PtAuAg2 (P-6m2) was studied in SOGGA, where its energy of formation equals -0.03 eV/atom.